{"formula": "bilayer of α-In2Se3 (fourfold side down) on α-In2Se3 (fourfold side up) midway between AcBbA BcCaB and AcBbA CaAbC stacking", "case": "stacking listed bottom to top, anions in uppercase, symmetric dual-gate doping, electronic temperature 300 K, fixed atomic positions", "xc": "rev-vdW-DF2", "remark": "not checked against measurements", "electronic free energy relative to AcBbA BcCaB stacking with 3×10¹³ electrons per cm² [meV per unit cell]": 20.15}